crystal & space group & case & functional & remark & isotropic hyperfine parameter a for zirconium-91 [MHz] \\
\hline
monoclinic zirconia & #14 & nickel-for-zirconium substitution, charge +1, spin 1/2, about C1 symmetry, nucleus: Zr with 7 O at 2.03 to 2.47 Å, 2.47 Å from the atom with the most spin & r²SCAN on HSE06 geometries & hardly checked against measurements for such a metal; a lower, rearranged state exists; the isotropic part is numerically unsure by about 3 MHz; the isotropic part lacks core polarization; in a test radical the isotropic part was over 25% off the all-electron value & 6.56 \\